With DD-PBE0 on HSE06 geometries, we obtain for the C–Ti complex (C(O)–Ti(Zr)) in baddeleyite (zirconium(IV) oxide) (charge -1, spin 1/2, on the O site with 4 Zr at a mean 2.21 Å, about C1 symmetry, nucleus: Zr with 6 O at 2.04 to 2.32 Å and 1 C at 2.26 Å, 2.26 Å from the atom with the most spin) (remark: not checked against measurements; this charge is never the stable one) a ⁹¹Zr quadrupole coupling constant C_Q of -26.0 MHz.